We ran optB88-vdW on rev-vdW-DF2 geometries on an ordered monolayer of the phosphonic acid C12H24F3O3P (R-PO(OH)2 → RPO3H* + ½ H2, R = 12,12,12-trifluorododecyl) on (111) face of bare nickel (4.81 molecules per square nanometre, with 1 in the computational cell) (remark: not checked against measurements; uncertain by about 0.2 μB) and found that its change in the ferromagnetic slab's spin moment on coating is 0.2 μB per molecule. When an ordered monolayer of the alcohol C18H38O (R-OH → RO* + ½ H2, R = octadecyl) on (0001) face of bare cobalt (5.44 molecules per square nanometre, with 2 in the computational cell) is calculated with BEEF-vdW on rev-vdW-DF2 geometries (remark: not checked against measurements; uncertain by about 0.2 μB), the change in the ferromagnetic slab's spin moment on coating is 0.0 μB per molecule.